Calculated properties

Within PET-MAD-S 1.6 (machine-learned potential), SrCu2SiS4 [No. 121] is found to have an E_form of -1.07 eV per atom. Within HSE06, LuZr3N4 [No. 65] (remark: doubtful: it includes the strain energy of another functional's geometry) is found to have an E_form of -1.86 eV per atom. SrAgBr6 [No. 2] was studied in SOGGA, where its E_form equals -1.01 eV per atom. Within r2SCAN, Cu2CdSiS2Se2 [No. 5] is found to have an E_form of -0.56 eV per atom. GaAg3 [No. 187] was studied in PET-OMat-S (machine-learned potential), where its E_form equals -0.02 eV per atom. HfSn3S3Se5 [P3m1] was studied in rVV10, where its E_form equals -0.63 eV per atom. InAl4As4Sb [No. 44] was studied in PBEsol, where its E_form equals -0.30 eV per atom. SrLaAgSeTe2 [No. 63] was studied in PBEsol, where its E_form equals -1.37 eV per atom. TlO [No. 139] was studied in HSE06 (remark: doubtful: it includes the strain energy of another functional's geometry), where its E_form equals -0.60 eV per atom. MnPt2 [No. 71] was studied in RPA@PBEsol (remark: not the ground state; doubtful: it includes the strain energy of another functional's geometry), where its E_form equals -0.36 eV per atom. Zr8LiPdAg2 [No. 139] was studied in r2SCAN, where its E_form equals -0.16 eV per atom. Within PBEsol, Y2ZnNi3 [R-3m] is found to have an E_form of -0.39 eV per atom.